r2SCAN with a full core hole run on amorphous InGaZnO4, hydroxyl's O at interstitial H (charge +1) (remark: such values missed their lab check; a learned potential made the glass; some sites aren't minima in HSE06; some sites include a lasting rearrangement of the glass) finished: O K-edge onset shift relative to the same atom without the defect, averaged over the 9 sites bonded to 1 In and 1 Ga = 1.87 eV, O K-edge onset shift relative to the same atom without the defect, averaged over the 12 sites bonded to 1 In and 2 Zn = 1.93 eV
LAK with a full core hole on r2SCAN geometries run on a-InGaZnO (In:Ga:Zn = 2:1:1), O atom (neighbours Ga at 1.83 Å (which has 4 O), Zn at 2.04 Å (4 O), In at 2.13 Å (5 O), Zn at 2.32 Å (4 O); 2.01 Å from the defect) at an O vacancy (charge +2; the missing O was bonded to 1 In, 1 Ga and 2 Zn; nearest metals Zn at 1.9 Å, In at 2.4 Å, Zn at 2.8 Å, Ga at 2.8 Å and Ga at 3.6 Å) (remark: such values missed their lab check; a learned potential made the glass; includes a lasting rearrangement of the glass) finished: ΔE_onset (O K-edge XAS, relative to the same atom without the defect) = 0.62 eV, O K-edge absorption centroid shift relative to the same atom without the defect = -0.41 eV